DFT results

crystal & symmetry & system & functional & specific surface energy [J m-2] \\
\hline
LaIr$_{2}$Ga$_{2}$ & I4/mmm & (101)-oriented surface, top layer Ga, then Ir & DFT-r2SCAN & 1.61 \\